Simulation summary

[r2SCAN] Nb4VNi4P4 (space group I4/m): total magnetic moment per atom = 0.00 μB/atom
[r2SCAN] tetragonal BaO2: total magnetic moment per atom = 0.00 μB/atom